{"formula": "CaPt3Si", "sg": "I4mm", "xc": "r²SCAN", "formation energy [eV atom⁻¹]": -1.02}
{"formula": "Sc2SeS", "sg": "R-3m", "xc": "WC", "electronic density of states near the Fermi level (within about 0.2 eV) [states/eV per atom]": 0.513, "Fermi velocity averaged over the Fermi surface [10⁵ m/s]": 3.974}
{"formula": "L12 Ni3Al", "case": "[001] axis strained uniaxially by +2%", "xc": "r²SCAN", "minimum optical phonon frequency ω_min at the Γ point (imaginary modes negative) [cm^-1]": 213.5}
{"formula": "Mg2Cd2S3Te", "sg": "R3m", "xc": "PBEsol", "theoretical Eg^dir [eV]": 0.440}
{"formula": "Zr4CN2", "sg": "I-4m2", "xc": "r²SCAN", "calculated density [g cm⁻³]": 6.758, "mean nearest-neighbour (NN) spacing [Å]": 2.265, "lattice parameter a [Å]": 4.614, "lattice constant c [Å]": 9.345, "average distance from the Zr site to the atoms in its nearest-neighbour shell [Å]": 2.304}
{"formula": "Rb3AgF4", "sg": "Immm", "xc": "r²SCAN", "highest Gamma-point phonon wavenumber of the calculated cell [cm^-1]": 331.9}
{"formula": "Cs2MgPbS4", "sg": "I-42m", "xc": "HSE06", "volume per atom [Å3/atom]": 31.1}
{"formula": "MgInAlTe4", "sg": "I-4", "xc": "SCAN", "remark": "doubtful", "electron band mass [m_0]": 0.38}
{"formula": "HfZrAsP", "sg": "P6_3mc", "xc": "PBEsol", "c33 [GPa]": 247.1, "c44 [GPa]": 134.8, "Poisson's ratio (Voigt–Reuss–Hill average)": 0.255, "polycrystalline P-wave velocity [km s⁻¹]": 5.503, "aggregate shear-wave velocity VS [km s⁻¹]": 3.155, "Debye temperature (elastic) [K]": 394.1}
{"formula": "Ga3AlPAs3", "sg": "P3m1", "case": "+1% biaxial strain in the (0001) plane", "xc": "GFN1-xTB (tight binding)", "remark": "without LO-TO splitting", "highest-frequency Γ mode without LO–TO splitting [cm^-1]": 335}
{"formula": "rhombohedral BiFeO3", "case": "under biaxial strain of -3% in the (0001) plane", "xc": "HSE06", "minimum optical phonon frequency ω_min at the Γ point (imaginary modes negative) [cm^-1]": 87.51}
{"formula": "Pb3Cd2S2Se3", "sg": "R3m", "xc": "LC-ωPBE", "volume per atom [Å3/atom]": 24.9}
{"formula": "CuGaAl", "sg": "P4/nmm", "xc": "WC", "electronic density of states near the Fermi level (within about 0.2 eV) [states/eV per atom]": 0.286}
{"formula": "Sb4AsPS4", "sg": "Cm", "xc": "r2SCAN+D3(BJ)", "calculated density [g cm⁻³]": 4.997, "mean nearest-neighbour (NN) spacing [Å]": 2.437, "lattice parameter a [Å]": 10.78, "b lattice parameter [Å]": 3.914, "lattice constant c [Å]": 12.47, "interaxial angle β in the conventional cell [deg]": 114.3}
{"formula": "Ga6AlAsSb6", "sg": "Imm2", "xc": "r2SCAN+SOC", "remark": "doubtful: it includes the strain energy of another functional's geometry", "formation energy [eV atom⁻¹]": -0.26}
{"formula": "CsAg2YCl6", "sg": "R-3", "xc": "TM", "volume per atom [Å3/atom]": 32.0}
{"formula": "InScAl2Sb4", "sg": "I-4", "case": "in the InGaAl2Sb4 lattice", "xc": "HISS", "theoretical Eg^dir [eV]": 2.054}
{"formula": "LiTaIrAl", "sg": "F-43m", "case": "+3% biaxial strain in the (001) plane", "xc": "PET-MAD-S 1.6 (machine-learned potential)", "volume per atom [Å3/atom]": 14.8}
{"formula": "CuGaTe2", "sg": "R-3m", "xc": "HSE06", "electronic density of states near the Fermi level (within about 0.2 eV) [states/eV per atom]": 0.461, "Fermi velocity averaged over the Fermi surface [10⁵ m/s]": 7.269}
{"formula": "HfTiInAl", "sg": "P4mm", "xc": "HSE06", "electronic density of states near the Fermi level (within about 0.2 eV) [states/eV per atom]": 0.553, "Fermi velocity averaged over the Fermi surface [10⁵ m/s]": 4.251, "shear modulus (VRH average) [GPa]": 69.46, "VRH Young's modulus [GPa]": 172.4, "c11 [GPa]": 213.6, "c12 [GPa]": 60.56}
{"formula": "Al4As3Sb", "sg": "Amm2", "xc": "WC", "theoretical VBM–CBM gap [eV]": 0.70}
{"formula": "TlGaSSe", "sg": "P63mc", "xc": "r2SCAN+D3(BJ)-ATM", "formation energy [eV atom⁻¹]": -0.45}
{"formula": "BaNi4O8", "sg": "R-3m", "xc": "AM05+U", "total magnetic moment per atom [Bohr magnetons per atom]": 0.15}
{"formula": "Ga5N4Sb", "sg": "Imm2", "case": "in the Ga5N4As lattice", "xc": "r²SCAN", "electronic density of states near the Fermi level (within about 0.2 eV) [states/eV per atom]": 0.102}
{"formula": "Ir2PtNiAl2", "sg": "P4mm", "xc": "r²SCAN", "electronic density of states near the Fermi level (within about 0.2 eV) [states/eV per atom]": 0.680}
{"formula": "LiMgTlF4", "sg": "I4mm", "xc": "mBEEF", "formation energy [eV atom⁻¹]": -2.95}
{"formula": "ScTaO4", "sg": "Cmmm", "xc": "SG4", "minimum optical phonon frequency ω_min at the Γ point (imaginary modes negative) [cm^-1]": 46.69, "average electronic part of the relative permittivity": 5.318, "n_avg (long-wavelength limit, mean over directions)": 2.306}
{"formula": "RhNi7", "sg": "Fm-3m", "xc": "r²SCAN", "calculated density [g cm⁻³]": 9.645, "mean nearest-neighbour (NN) spacing [Å]": 2.501, "lattice parameter a [Å]": 7.073, "average nearest-neighbor distance at the 12-coordinate Ni site [Å]": 2.501}
{"formula": "SnGe3", "sg": "Cm", "xc": "optB88-vdW", "electronic density of states near the Fermi level (within about 0.4 eV) [states/eV per atom]": 0.068}
{"formula": "PbAg2Se2", "sg": "P-3m1", "xc": "PBEsol", "formation energy [eV atom⁻¹]": -0.21}
{"formula": "La2O3", "sg": "C2/m", "xc": "PBEsol", "average nearest-neighbor distance at the 7-coordinate La site [Å]": 2.509}
{"formula": "TiSe2Cl2", "sg": "P-1", "xc": "optB88-vdW", "remark": "doubtful", "electron band mass [m_0]": 2.48}